First-principles data

fluorine-on-oxygen substitutional defect in InGaZnO$_{4}$ (amorphous), mean over 4 sites with 3 In + 1 Zn around the replaced O | HSE06 hybrid DFT (remark: a learned potential made the glass; not checked against measurements; some of the neutral vacancies are shallow in r2SCAN, and may ionise in a larger cell) | Fermi level, counted upwards from the conduction band minimum, at which the ion takes two electrons and parts into a neutral O vacancy and a distant ion (charge +1): 0.30 eV
Cl dopant at the O site of amorphous Ga-Zn-O with cation ratio Ga:Zn = 2:1, at an O site originally bonded to Ga at 1.86 Å, Ga at 1.92 Å, Ga at 2.02 Å | DD-PBE0 (remark: a learned potential made the glass; not checked against measurements; one site in one model) | Fermi level, counted upwards from the conduction band minimum, at which the ion takes two electrons and parts into a neutral O vacancy and a distant ion (charge +1): 0.17 eV
F_O defect in a-In-Ga-Zn-O with a cation ratio of In:Ga:Zn = 1:2:1, at an O site originally bonded to Zn at 1.87 Å, Zn at 1.91 Å, In at 1.99 Å | HSE06 hybrid DFT (remark: a learned potential made the glass; not checked against measurements; one site in one model) | Fermi level, counted upwards from the conduction band minimum, at which the ion takes two electrons and parts into a neutral O vacancy and a distant ion (charge +1): 0.07 eV
F dopant at the O site of amorphous Ga-Zn-O with cation ratio Ga:Zn = 1:1, at an O site originally bonded to Ga at 1.79 Å, Zn at 1.90 Å, Zn at 1.95 Å | HISS (remark: a learned potential made the glass; not checked against measurements; one site in one model) | Fermi level, counted upwards from the conduction band minimum, at which the ion takes two electrons and parts into a neutral O vacancy and a distant ion (charge +1): -0.44 eV
F_O defect in a-In-Ga-Zn-O with a cation ratio of In:Ga:Zn = 5:1:6, at an O site originally bonded to Zn at 1.99 Å, In at 2.05 Å, Zn at 2.12 Å, In at 2.31 Å | DD-PBE0 (remark: a learned potential made the glass; not checked against measurements; one site in one model) | Fermi level, counted upwards from the conduction band minimum, at which the ion takes two electrons and parts into a neutral O vacancy and a distant ion (charge +1): 0.39 eV
Cl_O defect in a-In-Ga-Zn-O with a cation ratio of In:Ga:Zn = 3:1:1, at an O site originally bonded to Zn at 2.00 Å, Zn at 2.06 Å, In at 2.12 Å, In at 2.21 Å | DD-PBE0 (remark: a learned potential made the glass; not checked against measurements; one site in one model) | Fermi level, counted upwards from the conduction band minimum, at which the ion takes two electrons and parts into a neutral O vacancy and a distant ion (charge +1): 0.48 eV
F dopant at the O site of amorphous Ga-Zn-O with cation ratio Ga:Zn = 1:2, at an O site originally bonded to Ga at 1.77 Å, Zn at 1.90 Å, Zn at 1.96 Å | HSE06 (relaxed in HSE06) (remark: a learned potential made the glass; not checked against measurements; one site in one model) | Fermi level, counted upwards from the conduction band minimum, at which the ion takes two electrons and parts into a neutral O vacancy and a distant ion (charge +1): -0.09 eV
F dopant at the O site of amorphous In-Ga-O with cation ratio In:Ga = 2:1, at an O site originally bonded to Ga at 1.92 Å, Ga at 1.93 Å, In at 2.12 Å, In at 2.17 Å | HSE06 hybrid DFT (remark: a learned potential made the glass; not checked against measurements; one site in one model) | Fermi level, counted upwards from the conduction band minimum, at which the ion takes two electrons and parts into a neutral O vacancy and a distant ion (charge +1): 0.76 eV
Cl dopant at the O site of amorphous In-Ga-O with cation ratio In:Ga = 1:1, at an O site originally bonded to Ga at 1.83 Å, In at 2.09 Å, In at 2.10 Å | r2SCAN meta-GGA (remark: a learned potential made the glass; not checked against measurements; one site in one model; includes a lasting rearrangement of the glass) | Fermi level, counted upwards from the conduction band minimum, at which the ion takes two electrons and parts into a neutral O vacancy and a distant ion (charge +1): 1.00 eV
F_O defect in a-In-Ga-Zn-O with a cation ratio of In:Ga:Zn = 2:3:1, at an O site originally bonded to Ga at 1.88 Å, Ga at 2.02 Å, Zn at 2.12 Å, In at 2.22 Å | DD-PBE0 (remark: a learned potential made the glass; not checked against measurements; one site in one model; includes a lasting rearrangement of the glass) | Fermi level, counted upwards from the conduction band minimum, at which the ion takes two electrons and parts into a neutral O vacancy and a distant ion (charge +1): 0.35 eV
F_O defect in a-In-Ga-Zn-O with a cation ratio of In:Ga:Zn = 1:1:2, at an O site originally bonded to Zn at 1.97 Å, Zn at 2.07 Å, In at 2.13 Å, In at 2.29 Å | r2SCAN meta-GGA (remark: a learned potential made the glass; not checked against measurements; one site in one model) | Fermi level, counted upwards from the conduction band minimum, at which the ion takes two electrons and parts into a neutral O vacancy and a distant ion (charge +1): 0.73 eV
F on O's site in amorphous In-Ga oxide (In:Ga = 1:5), at an O site originally bonded to Ga at 1.84 Å, Ga at 1.84 Å, Ga at 1.92 Å | HSE06 (relaxed in HSE06) (remark: a learned potential made the glass; not checked against measurements; one site in one model; it settled at another place or with other bonds; includes a lasting rearrangement of the glass) | Fermi level, counted upwards from the conduction band minimum, at which the ion takes two electrons and parts into a neutral O vacancy and a distant ion (charge +1): 0.32 eV